Calculated properties

We ran HSE06 on r2SCAN geometries on an O atom (bonded to 1 In and 2 Ga; 2.70 Å from the defect) at interstitial H (charge -1; as H on metal; nearest metals In at 1.8 Å, Ga at 2.3 Å, Ga at 2.5 Å, In at 3.0 Å and In at 3.1 Å) in amorphous indium-gallium oxide (1:2 In:Ga) (remark: such values missed their lab check; a learned potential made the glass; usually not the lowest form at this charge) and found that its quadrupole coupling C_Q of ¹⁷O is 5.82 MHz. When Y–O bond cleavage in Y(OH)2(H2O)-OY(OH)2(H2O) (a cluster model of Y2O3) by HCl in aqueous solution (3 further explicit waters, etchant at 1 mol/L, its parts already together, a path on which the metal first binds the new group) is calculated with ωB97M-V/C-PCM//B3LYP-D4 (remark: this method missed its lab check; includes the metal's uptake of water; the metal may hold too few waters; forms with a further bridge, which can be much lower, were left out), the Gibbs energy of the intermediate relative to the separated reactants (with the bond whole and a new group other than water on the metal, 25 °C) is -213.4 kJ/mol and the Gibbs energy of the product complex relative to the separated reactants (25 °C) is -159.3 kJ/mol. When B trapped at a vacancy of Ta in Ta2N (P-31m) (B next to 5 Ta and 2 N, including the vacancy's formation, B taken from α-rhombohedral B, removed Ta referred to the pure element) is calculated with RPBE on rescaled r2SCAN geometries (remark: not checked against measurements; a site further from the vacancy may bind it more), the solution energy (without zero-point energy) is 2.35 eV. When SiO2 (P41212) (α-cristobalite structure, in tension along [110], other stresses relaxed) is calculated with DFT-PBEsol (remark: the same calculation in r2SCAN missed its lab check; in r2SCAN an instability sets in before the peak), the ideal tensile strength (first peak of the true stress) is 60.9 GPa.